Calculated properties

methylated amorphous SiO2 (a model of SiOCH), with 2.8 Si-CH3 and 1.4 OH per nm², reaction APTES → C9H22NO3Si* + H* (by N-H scission, opening one of the surface's Si-O bonds; APTES = (3-aminopropyl)triethoxysilane), 1.45 nm² cell / rev-vdW-DF2//r²SCAN+rVV10 (remark: r2SCAN+rVV10 missed its lab check on barriers; one patch of a glass that a learned potential made; the slab may have a lower form) / activation energy from the adsorbed state: 1.35 eV / energy of the transition state with respect to the separated reactants: 0.05 eV
otherwise clean silicon (001)-(2×1) surface, reaction Br* + H* → HBr(g) (recombinative desorption) at the two atoms of one dimer (Si-Br and Si-H), 2.36 nm² cell / rev-vdW-DF2//r²SCAN+rVV10 (remark: r2SCAN+rVV10 missed its lab check on barriers; a lower path may exist; no saddle was found) / activation energy: 2.73 eV